PBEsol on HSE06 geometries predicts that an iron interstitial complexed with a hydrogen interstitial in Si (charge +2, spin 3/2, about Cs symmetry, nucleus: Si with 4 Si at 2.36 to 2.41 Å and 1 Fe at 2.77 Å, 2.77 Å from the atom with the most spin, mean of 2 alike) has a spin-up minus spin-down electron count in the atom's Voronoi cell of 0.004 electrons.